DFT results

BaAg₂Al, film with its surfaces parallel to the (112̄0) planes, film thickness ~11 Å, plane indexed on the ordered lattice by DFT-PBEsol → lattice parameter a 6.316 Å, lattice parameter b 7.793 Å, average nearest-neighbour interatomic distance 2.830 Å, separation of the outermost nuclei along the surface normal 9.301 Å
beta-SrHN, (010) face, 9.7 Å thick film by DFT-r2SCAN → E_vac − E_CBM 1.45 eV
YCu4Al2 in I4/mmm, (101) surface, 4.0 Å film by vdW-DF3-opt2 (remark: doubtful: it includes the strain energy of another functional's geometry) → specific surface energy 1.67 J m-2
Fr4OCl2 in I4/mmm, (100) surface, 5.8 Å film by DFT-HSE06 → ionisation energy 2.90 eV